Computed values

crystal & functional & remark & thermochemical onset at 0 K [eV] \\
\hline
gas-phase dissociative electron attachment e⁻ + BH(OtBu) → BH⁻ + OtBu & CCSD(T)//ωB97X-D3(BJ) & not checked against measurements & 4.97 \\
gas-phase ion-pair formation e⁻ + SiMe3(iBu) → SiMe3⁻ + iBu⁺ (rearranged) + e⁻ & r²SCAN-D4//ωB97X-D3(BJ) & not checked against measurements & 9.22 \\